DFT results

3-atom Rh cluster on CH3-terminated Si(111), with one CH3 per top-layer Si atom, lowest form found, unreacted with the surface by r2SCAN+rVV10 (remark: this method missed its lab check; may include a change of the surface itself; an atom lies within the surface; the lowest form lies wholly beneath the top layer; the flat form may be barely stable, or a saddle; the flat form isn't level) -> energy per atom to break the cluster up completely into isolated adatoms on the surface 0.65 eV, ΔE for detaching one adatom to infinite separation on the surface 1.29 eV, E/atom above the bulk metal 0.44 eV, binding energy per atom relative to free atoms (positive = bound) 5.35 eV
ordered In0.125Al0.875N in Cm, substitutional Na impurity at the In site (Na_In), an ordered alloy by HSE06 (remark: the host's gap may be too narrow) -> acceptor ionization energy (0/−) 1.44 eV, trap depth Ec − Et (0/−) 3.10 eV
reaction SiCl4* → SiCl3* + Cl* on Si-terminated PtSi(011) (axes b < a < c) precovered with 10.1 Pt per nm², 1.58 nm² cell by RPBE//rev-vdW-DF2 (remark: not checked against measurements; the surface itself rearranges; an adsorbed state may be short-lived) -> energy of reaction with all species adsorbed separately -1.38 eV
amorphous In-Ga-Zn oxide (In:Ga:Zn = 1:4:1), Ga atom (with a share of the trapped electrons; neighbours O at 1.93, 1.94 and 1.94 Å; nearest metal Ga at 2.42 Å; 5.1 Å from the defect) at an O vacancy holding one H (charge -1; as H on metal; the missing O was bonded to 2 Ga; nearest metals Ga at 1.9 Å, Ga at 2.3 Å, Zn at 2.6 Å, Ga at 2.9 Å and Zn at 3.0 Å) by HSE06 on r2SCAN geometries (remark: such values missed their lab check; a learned potential made the glass; metals trap two of the electrons, and in HSE06 such forms are almost never as stable as charge +1; the sign means little, as η is near 1) -> quadrupole interaction constant C_Q of the ⁷¹Ga nucleus -31.9 MHz, asymmetry parameter of the nuclear quadrupole interaction 0.96
Nb(CH3O)Cl4 + CH3OH → Nb(CH3O)2Cl3 + HCl (gas-phase protonolysis) by r2SCAN-D4//ωB97X-D3(BJ) (remark: the same calculation in ωB97M-V missed its lab check on transition metals' reaction enthalpies) -> enthalpy change of the reaction at 298 K -29.3 kJ mol⁻¹
amorphous Ga2O3, O atom (bonded to 3 Ga; 3.69 Å from the defect) at an O vacancy (charge +2; the missing O was bonded to 2 Ga; nearest metals Ga at 2.5 Å, Ga at 2.9 Å, Ga at 3.2 Å, Ga at 3.4 Å and Ga at 3.6 Å) by LAK on r2SCAN geometries (remark: such values missed their lab check; a learned potential made the glass; includes a lasting rearrangement of the glass) -> ¹⁷O quadrupole coupling constant (C_Q) 3.97 MHz
non-crystalline In2O3, reaction In-O + NH3 → In-NH2 + H-O of one molecule with one In-O bond, at one 2.24 Å bond picked as typical, with the attacked In bonded to 6 O, and the leaving O to 4 In at angles of 99°, 100° and 103° to the bond by PBE0-D3(BJ) on r2SCAN+rVV10 geometries (remark: a learned potential made the glass; the attacked bond doesn't fully break) -> calculated supercell bandgap at the Γ point in the transition state 2.40 eV, calculated Eg(Γ) of the product cell 2.65 eV
W diffusion along the Σ11 (332)[1-10] symmetric tilt grain boundary in bcc Mo by r²SCAN (remark: this method missed its lab check) -> segregation energy from the Mo lattice interior, most stable bulk site as reference (negative = stable segregation) 0.01 eV
reaction in water in which HO2⁻ retains its O–O bond while cleaving the Sn–O bond of a Sn(OH)3-OSn(OH)3 cluster used to model SnO2, 3 further explicit waters, etchant at 1 mol/L, a path on which the metal first binds the new group by ωB97M-V/C-PCM//B3LYP-D4 (remark: this method missed its lab check; rough, as its top isn't a saddle; the metal has fewer neighbors than in many solids, so may react far more easily than its film; the metal may hold too few waters; ωB97M-V's barriers on metals are below measured ones; forms with a further bridge, which can be much lower, were left out) -> Gibbs free energy of activation ΔG‡ at 25 °C for the greatest climb from the reactants or any previously reached minimum 47.3 kJ mol⁻¹, log10 of the Eyring rate constant per bond (s⁻¹) at 25 °C and 1 M etchant 4.5
a parallel bilayer of GaS sliding from AbbA BccB to AbbA CaaC stacking, under a vertical pressure of 4 GPa, sites lettered from the bottom, anions in capitals by rev-vdW-DF2 (remark: not checked against measurements; this method probably binds layers somewhat too strongly) -> interlayer slip barrier 43.55 meV per unit cell, areal sliding energy barrier 3.879 meV/Å²
zinc-blende GaP in F-43m, vacancy of Ga next to a vacancy of P, charge -2, atom: P with 3 Ga at 2.31 to 2.32 Å, 2.1 Å from the defect by HSE06 ΔSCF on r2SCAN geometries (remark: such values missed their lab check, which had only other elements; one k-point can split like atoms by about 0.3 eV) -> P 2p core-level binding energy shift from the defect-free crystal -1.47 eV
GaSb in F-43m, recoiling Ga atom, bonded to 4 Sb, 144-atom cell at 0 K, kicked about 3° off [100], 53° from pointing at a bonded neighbour, on a line that passes 2.0 Å from the Sb atom 4.7 Å ahead by r2SCAN molecular dynamics (remark: not checked against measurements; from the kinematics of one head-on collision with a free atom) -> lowest Xe ion impact energy that can deliver the threshold recoil for any residual damage 13.8 eV, minimum electron kinetic energy to reach the recoil threshold for any residual lattice damage 306 keV
GaAs in F-43m, O substituting for As at the As-core Lomer edge dislocation, Burgers vector 1/2⟨110⟩, line along ⟨110⟩, glide plane (001), core structure: 5/7 ring, one defect per 16.0 Å of line by r²SCAN (remark: this method missed its lab check in Si; includes the potential of a charged line, which depends on the cell; the crystal between the cell's cores is strongly sheared) -> defect–dislocation binding energy for q = -1, positive for attraction 2.03 eV
SiC in P6_3mc, C_Si at the Si core of the vacancy-type Frank partial dislocation, 4H polytype, Burgers vector 1/4[0001], line along ⟨11-20⟩, fault plane (0001), lowest core structure found, one defect per 12.3 Å of line by r²SCAN -> d_min(C–X) in bulk, X = any neighboring atom, charge state 0 1.67 angstrom, Löwdin charge of C in the bulk, charge state 0 0.11 e, defect-induced volume change upon relaxation in the bulk, charge 0 -9.8 Å³
C in Fd-3m, Au on C's site, neutral, 3 unpaired electrons by r2SCAN + T-matrix (remark: not checked against measurements; leaves out scattering by the defect's spin or reorientation) -> ν_res, lowest resonant scattering frequency of phonons, sharp or broad, from phase shifts 4.6 THz
monoclinic HfO2, In–Nb complex (In_Hf–Nb_Hf), charge -1, spin 1/2, about C1 symmetry, nucleus: Nb with 7 O at 1.94 to 2.27 Å, part of the defect and with the most spin by PBEsol on HSE06 geometries -> Voronoi spin population of the atom 0.683 electrons